Calculated properties

- CH3F adsorbed on the clean RuAl(110) surface, coverage 1.00 × 10¹⁴ cm⁻², molecular state: vdW-DF2 (remark: the same calculation in r2SCAN+rVV10 missed its lab check) adsorption energy (negative if bound) -0.25 eV